{"formula": "a shorted capacitor of polar (Pca21) ZrO2 (001) between Ti-ended TiN(111) electrodes", "case": "8 cation planes thick, rock-salt TiN strained to fit the film, abrupt single-domain model, polarization counted from cubic fluorite, with 1/2 N added for each outermost cation at its top interface, polarized away from the top interface", "xc": "spin-polarized r2SCAN+rVV10 on geometries relaxed without spin", "remark": "not checked against measurements; includes any change in the interface's reconstruction", "formation energy with respect to the stoichiometric interface and N2 at 0 K, without corrections [eV per N added]": -3.76}